formula & case & theory & remark & result \\
\hline
indium-doped zinc blende Al0.67Sc0.33N, 8.33 at.% on the cation sublattice & stress-free, one quasi-random Al28Sc16In4N48 cell & r2SCAN & not checked against measurements & energy relative to the wurtzite phase 93.6 meV per formula unit \\
N dangling bond bonded to two Si, close to the interface of Si3N4 on (001) Si & 0.1 Å into the Si from interface 2, total charge +1, reaction: N-H → bare N + H in a nearby bond & r2SCAN & one path at one site in one model; the products have a lower arrangement; a carrier stays in the bands, so the reacting atoms have another charge; not checked against measurements & reverse barrier 0.36 eV; reaction energy (final less initial state) 2.10 eV \\
an interstitial O2 molecule in amorphous In-Ga-Zn oxide (In:Ga:Zn = 2:1:1) & at a site beside a void where it rests at charge 0 as a triplet O2 molecule, with O bonded to In at 2.54 Å, In at 2.57 Å, and O bonded to no metal, Fermi level at the conduction band minimum, against O2 gas & DD-PBE0 & a learned potential made the glass; not checked against measurements, and a related check on crystals missed; without dispersion; one site in one model; includes a lasting rearrangement of the glass & formation energy (charge -2) -0.68 eV \\
amorphous InGaZnO_x (In/Ga/Zn molar ratio 5/1/3) & Zn atom (bonded to 4 O; to 5 O without the defect; 2.18 Å from the defect) at an O vacancy holding two H (charge 0; as two H on metals; the missing O was bonded to 2 In and 1 Zn; nearest metals In at 2.1 Å, In at 2.1 Å, Zn at 2.2 Å, In at 3.2 Å and Zn at 3.2 Å) & r2SCAN & not checked against measurements; a learned potential made the glass; with the core hole its sign may differ & initial-state Zn 1s binding-energy shift (relative to its element's mean in the defect-free film) 0.21 eV; initial-state Zn 1s binding-energy shift (relative to the same atom without the defect) 0.40 eV \\
gas-phase reaction Sn(CH2tBu)Cl3 → SnCl3 + CH2tBu & - & a collision-limit estimate on CCSD(T)//PBE0-D3(BJ) & not checked against measurements & log10 of an upper bound on the high-pressure rate constant in s⁻¹ (200 °C) -11.8; log10 of an upper bound on the high-pressure rate constant in s⁻¹ (300 °C) -6.2; log10 of an upper bound on the high-pressure rate constant in s⁻¹ (400 °C) -2.2 \\
near-interface dangling-bond defect on a Si atom bonded to three other Si atoms, in HfO2/SiO2 on (001) silicon & 0.6 Å into the Si from interface 4, the lower (001) face of Si against SiO2, total charge 0, reaction: Si• + H2 → Si-H + H & r2SCAN & one path at one site in one model; the released atom ends up bonded, not free; an end point may not be fully relaxed; more than one step, with one saddle converged; the same calculation in HSE06 missed its lab check & forward barrier 1.00 eV \\
titanium at the Σ19 (331)[1-10] symmetric tilt grain boundary in face-centered cubic copper & one solute atom per 1.11 nm² & r2SCAN & not checked against measurements & free-surface segregation energy from a substitutional site in bulk Cu (negative if bound) (solute at its most stable site on either fracture surface) -0.29 eV \\
the gas-phase dissociative electron attachment e⁻ + TiS → Ti⁻ + S & - & r2SCAN-D4//ωB97X-D3(BJ) & not checked against measurements & thermochemical threshold energy at 0 K 4.70 eV \\